Simulation summary

At the DFT-PBEsol level, ordered Hf₀.₂₅Zr₀.₂₅Ti₀.₅O₂ [Cm] shows an average distance from Zr to its 6 nearest neighbors of 2.076 angstrom and an average distance from Hf to its 6 nearest neighbors of 2.061 angstrom.